Simulation summary

HfCr$_6$Te [P4/mmm, #123] by r2SCAN+rVV10 -> net magnetic moment μ 0.76 Bohr magnetons per atom
ordered AgGa$_{0.5}$Al$_{0.5}$Te$_2$ [I-4, #82] by DFT-r2SCAN -> net magnetic moment μ 0.00 Bohr magnetons per atom
CrSn$_2$O$_6$ [P2$_1$/c, #14] by r2SCAN+U+rVV10 (remark: the magnetic order is undecided) -> net magnetic moment μ 0.22 Bohr magnetons per atom
ErMn2Si2 [I4/mmm] by DFT-r2SCAN (remark: 4f moments left out) -> net magnetic moment μ 0.00 Bohr magnetons per atom
LaSi$_3$As$_5$ [Cmcm, #63] by r2SCAN+rVV10 -> net magnetic moment μ 0.00 Bohr magnetons per atom
ordered K$_{0.5}$Li$_{1.5}$S [P-3m1, #164] by DFT-r2SCAN -> net magnetic moment μ 0.00 Bohr magnetons per atom
LaBiZnO$_4$ [P2$_1$/c, #14] by r2SCAN+rVV10 -> net magnetic moment μ 0.00 Bohr magnetons per atom
Na2Cu3O4 [C2/m] by r2SCAN+U -> net magnetic moment μ 0.00 Bohr magnetons per atom